{"compound": "a parallel bilayer of BN midway between Ab Bc and Ab Ca stacking", "system": "sites lettered from the bottom, anions in capitals", "method": "rev-vdW-DF2 in Quantum ESPRESSO on VASP's geometries", "remark": "not checked against measurements; sensitive to the choice of valence shells", "energy relative to Ab Bc stacking [meV per unit cell]": 4.16}